DFT results

compound; space group; case; functional; remark; energy of formation [eV]
Mg₂Al₂Se₃Te₂; P3̄m1, no. 164; neutral magnesium-on-aluminum antisite defect, 63-atom cell, from the pure elements; HSE06+D3(BJ); doubtful: it includes the strain energy of another functional's geometry; 0.76
BeO; P63/m; neutral Be vacancy, 36-atom cell, Be-rich; r²SCAN; -; 9.30
La₆Sb₂AsTe₃; P1̄, no. 2; neutral tellurium monovacancy (site 2 of 2), 36-atom cell, from the pure elements; HSE06; doubtful: it includes the strain energy of another functional's geometry; 4.32
MgRuNiGa; F-43m; neutral Ni-on-Ga antisite, 32-atom cell, from the pure elements; GGA-PBEsol; doubtful; 1.86
SrAu₄ZnIn; I4̄m2, no. 119; neutral gold-on-indium antisite defect, 28-atom cell, from the pure elements; MACE-MPA-0 (machine-learned potential); -; 0.11
AlGa; R3̄m, no. 166; neutral aluminum monovacancy, under -1.5% of biaxial strain in the (0001) plane ({111} on the underlying cubic axes), 32-atom cell, Al-rich; GGA-PBEsol; -; 0.21
Ga8PAs4Sb3; Cm; neutral As vacancy (site 4 of 4), 32-atom cell, from the pure elements; GGA-PBEsol; -; 2.69
Ta₃W₂Mo; Pm, no. 6; neutral tantalum monovacancy (next to 4 Mo, 4 Ta and 6 W), 36-atom cell, from the pure elements; GGA-PBEsol; -; 3.87
V₃W₅; P4/mmm, no. 123; neutral vanadium-on-tungsten antisite defect (next to 5 V and 9 W), 32-atom cell, V-rich; PET-OMat-S (machine-learned potential); -; -0.04
Ga₈Te₄Se₃S; P1, no. 1; neutral selenium monovacancy (site 3 of 3), 32-atom cell, from the pure elements; LDA; doubtful: it includes the strain energy of another functional's geometry; 2.93
HgZnSSe; Cm, no. 8; neutral mercury monovacancy (site 2 of 3), 48-atom cell, from the pure elements; GGA-PBEsol; doubtful; 1.22
TiAuZnGa; Pmmm, no. 47; neutral zinc-on-gallium antisite defect, 32-atom cell, from the pure elements; BEEF-vdW; doubtful: it includes the strain energy of another functional's geometry; 0.43
BaCaIr₂N₂; P4̄m2, no. 115; neutral barium monovacancy, 24-atom cell, from the pure elements; GGA-PBEsol; doubtful; 4.36
Ga₂AlAsSb₂; Pm, no. 6; neutral gallium monovacancy (site 4 of 4), 24-atom cell, from the pure elements; AM05; doubtful: it includes the strain energy of another functional's geometry; 2.25
WAlN₂; P3m1, no. 156; neutral aluminum monovacancy (site 1 of 2), 32-atom cell, from the pure elements; r²SCAN; -; 5.43
In2Ga2N3As; R3m; neutral N vacancy (next to 1 Ga), 32-atom cell, from the pure elements; r²SCAN; -; 1.74
KEuSiS₄; P2₁/m, no. 11; neutral silicon monovacancy, 28-atom cell, from the pure elements; GGA-PBEsol; -; 3.45
Sn₅Ge₈Si; Cm, no. 8; neutral germanium monovacancy (site 6 of 8), 42-atom cell, from the pure elements; AM05; doubtful: it includes the strain energy of another functional's geometry; 1.06
Mn₂Au₉Ag; P4/mmm, no. 123; neutral manganese monovacancy, 24-atom cell, from the pure elements; r²SCAN; not the ground state; 1.05
Sr₃YZn₄; P4/mmm, no. 123; neutral zinc monovacancy (8-fold site), 32-atom cell, from the pure elements; r²SCAN; -; 0.52
Ti₆WIr₅; Cmmm, no. 65; neutral iridium monovacancy (site 3 of 3), 36-atom cell, from the pure elements; r2SCAN+SOC; doubtful: it includes the strain energy of another functional's geometry; 1.46
Ag6Cu5Al; Amm2; neutral Cu vacancy (next to 7 Ag and 5 Cu), 36-atom cell, from the pure elements; HSE06; doubtful: it includes the strain energy of another functional's geometry; 0.69
Sc₂CrPt₉; P4/mmm, no. 123; neutral interstitial boron, 24-atom cell, from the pure elements; r2SCAN+rVV10; doubtful: it includes the strain energy of another functional's geometry; -0.54
TaNb2WS8; P-6m2; neutral Ta vacancy, 48-atom cell, from the pure elements; MS0; doubtful: it includes the strain energy of another functional's geometry; 5.56
HfTiW₁₄; Cmmm, no. 65; neutral tungsten monovacancy (site 5 of 6), 32-atom cell, from the pure elements; r2SCAN+SOC; doubtful: it includes the strain energy of another functional's geometry; 4.77
Y₁₀Ga₃As₃; P6̄2m, no. 189; neutral gallium-on-yttrium antisite defect (8-fold site), 32-atom cell, from the pure elements; r²SCAN; -; 0.88
Pt₃TeS₄Se; -; neutral sulfur monovacancy (site 2 of 2) in a sheet, 36-atom cell, from the pure elements; GGA-PBEsol; -; 1.88
Ti₆In₂N; P3̄m1, no. 164; neutral interstitial oxygen, 27-atom cell, from the pure elements; r2SCAN+D3(BJ)-ATM; -; -3.73
SrAu6Ga2; C2/m; neutral Sr vacancy, 36-atom cell, from the pure elements; r²SCAN; -; 3.71
Nb₅B₂As; Fmmm, no. 69; neutral boron-on-arsenic antisite defect, 32-atom cell, from the pure elements; r2SCAN-L; doubtful: it includes the strain energy of another functional's geometry; 1.25
Cd₂Zn₃S₃Se₂; Cm, no. 8; neutral sulfur monovacancy (next to 4 Zn), 30-atom cell, from the pure elements; HSE06; doubtful: it includes the strain energy of another functional's geometry; 3.68
AlB2-type vanadium diboride; P6/mmm, no. 191; neutral interstitial carbon, 24-atom cell, B-rich; r²SCAN; -; 6.13